{"compound": "HfS3", "space_group": "P21/m", "system": "(10-1) surface, ending in half a plane of S over Hf, half a plane of S and S", "method": "r2SCAN+rVV10", "outer atoms move out from slab middle (S) [Å]": 0.00}
{"compound": "kieserite (MgSO4·H2O)", "system": "H_i, growth conditions giving the lowest defect formation energy", "method": "r2SCAN with HSE06 band edges", "formation energy with Fermi level in mid gap [eV]": 2.10}
{"compound": "α-alumina", "system": "Cl_O-O_i complex", "method": "HSE06 hybrid DFT", "remark": "Cl_O–O_i(+5) can rearrange into a lower defect; Cl_O–O_i(+5) has rearranged away from the named sites; Cl_O–O_i(+5) may not be converged; the host may rearrange around O_i(+2)", "binding energy (positive if they attract) (Cl_O(+1) + O_i(+2) + 2 h⁺ → Cl_O–O_i(+5)) [eV]": 0.12}
{"compound": "SrSnS2", "space_group": "P21/c", "system": "(100) surface, ending in S over Sn and S, from the bulk band edges", "method": "HSE06 hybrid DFT", "electron affinity [eV]": 3.90}